First-principles data

1. Rb<sub>3</sub>BiF<sub>6</sub> in #146, neutral V<sub>Rb</sub> center (site 1 of 3), calculated in a cell of 30 atoms: GGA-PBEsol net spin moment of the cell 1 μB, largest spin moment on one atom 0.167 μB
2. SnTeS<sub>4</sub> in #31, isolated sheet, 2-layer stack: HISS electron affinity 5.0 eV
3. Ca<sub>2</sub>CdI<sub>6</sub> in #162, isolated sheet, 4-layer stack: r2SCAN+D3(BJ) cleavage energy 0.2 J/m2
4. CuHfNS in #166: r²SCAN formation energy -1.3 eV/atom
5. (10-10) Au<sub>5</sub>CuSn<sub>6</sub> surface in #162, 12.9 Å slab: r2SCAN+SOC density of states within about 0.2 eV of the Fermi level 0.397 states/eV per atom
6. HfZrGe2 in Pmc21, (010) surface, 5.3 Å film: rev-vdW-DF2 density of states within about 0.2 eV of the Fermi level 1.161 states/eV per atom
7. Ba<sub>3</sub>SrCa<sub>2</sub>O<sub>6</sub> in #189: r²SCAN hole mass (harmonic mean over directions) 1.000 m_e, energy of mixing from BaSrO2 and BaCaO2 in the P-6m2 structure 2.987 meV/atom
8. (010) ordered TaNiGe<sub>0.5</sub>Si<sub>0.5</sub> surface in #26, 7.1 Å slab: r²SCAN surface energy 2.5 J/m2
9. CaRh<sub>2</sub>Al<sub>2</sub> in #127: PET-MAD-S 1.6 (machine-learned potential) bulk modulus 125 GPa
10. (100) CdSnWO<sub>6</sub> surface in #102, 9.7 Å slab: DFT-LDA (remark: doubtful: it includes the strain energy of another functional's geometry) surface energy 1.1 J/m2
11. In2Bi2SSeTe4 in Cm: OFR2 mean electron effective mass 0.22 m_e
12. AlBiO<sub>4</sub> in #65: r2SCAN+rVV10 volume 11 Å³/atom
13. (10-11) Pd<sub>6</sub>AuIn<sub>8</sub> surface in #148, 12.5 Å slab: HSE density of states within about 0.2 eV of the Fermi level 0.394 states/eV per atom
14. HfFe<sub>5</sub> in #216, Sc<sub>Hf</sub> center, substitution level 1/4: GGA-PBEsol density of states within about 0.4 eV of the Fermi level 0.904 states/eV per atom, spin polarisation near the Fermi level -16.88 %, net spin moment of the cell 40.05 μB, largest spin moment on one atom 2.834 μB
15. Sr3CuSn3 in P-1: r²SCAN lattice constant a 4.866 Å, lattice constant b 6.361 Å, lattice constant c 15.09 Å
16. Sc3Hf3MnTeSe in P-6: GGA-PBEsol density 8.776 g/cm³, mean distance to the nearest neighbour 2.721 Å, lattice constant a 7.572 Å, lattice constant c 3.551 Å, mean distance from Te to its 9 nearest neighbours 2.973 Å, mean distance from Se to its 9 nearest neighbours 2.874 Å
17. Y<sub>4</sub>In<sub>2</sub>O in #11: r²SCAN mean distance from In to its 8 nearest neighbours 3.273 Å
18. B3N2As in P3m1: HSE12s density of states within about 0.4 eV of the Fermi level 0.060 states/eV per atom
19. orthorhombic PtSi in Pnma, Mo substituting for Pt, 1 in 16: GGA-PBEsol substitution energy 0.7 eV
20. (100) Ti<sub>2</sub>Co<sub>3</sub>Al surface in #65, 6.2 Å slab: PET-OMat-S (machine-learned potential) surface energy 1.9 J/m2
21. Nb5Cu in P4/mmm, (110) surface, 9.3 Å film: SG4 work function 4.4 eV
22. ordered Mg<sub>0.5</sub>Cd<sub>0.25</sub>Hg<sub>0.25</sub>Se<sub>0.25</sub>Te<sub>0.75</sub> in #6: PET-MAD-S 1.6 (machine-learned potential) bulk modulus 39 GPa
23. trirutile NiTa<sub>2</sub>O<sub>6</sub>, Au<sub>Ta</sub> center, substitution level 1/8: LDA+U net spin moment of the cell 8 μB, largest spin moment on one atom 1.775 μB
24. ordered Hf<sub>0.75</sub>Ti<sub>0.25</sub>S<sub>0.75</sub>Se<sub>1.25</sub> in #6: HSE06+D3(BJ) (remark: doubtful) mean electron effective mass 0.57 m_e
25. (101) Pt<sub>3</sub>Ga surface in #140, 11.2 Å slab: HSE (remark: doubtful: it includes the strain energy of another functional's geometry) surface energy 1.7 J/m2
26. Hf<sub>3</sub>TiCrN<sub>4</sub> in #8: SevenNet-l3i5 (machine-learned potential) volume 12 Å³/atom
27. (010) Ba<sub>2</sub>HfOS<sub>3</sub> surface in #71, 7.5 Å slab: TM (remark: doubtful: it includes the strain energy of another functional's geometry) surface energy 0.8 J/m2
28. La4PdPtN4 in Cmmm: r²SCAN elastic Debye temperature 324.2 K
29. (001) Sr<sub>4</sub>IrPd surface in #15, 6.4 Å slab: GGA-PBEsol work function 2.5 eV
30. Li<sub>2</sub>TaBiO<sub>6</sub> in #146, Ti<sub>Ta</sub> center, substitution level 1/4: r²SCAN substitution energy 2.7 eV
31. CaMnSb<sub>2</sub> in #129: rev-vdW-DF2 (remark: not the ground state) net magnetic moment 0.7 μB/atom
32. SnGe<sub>3</sub>RuP<sub>4</sub> in #1: PET-OMat-S (machine-learned potential) shear modulus (Hill average) 59.04 GPa, Young's modulus (Hill average) 145.1 GPa, highest zone-centre vibration of the computed cell 379.8 cm⁻¹, energy of mixing from Ge4RuP4 and Sn4RuP4 in the P1 structure 31.99 meV/atom, Poisson's ratio (Hill average) 0.229, longitudinal speed of sound in a polycrystal 5.628 km/s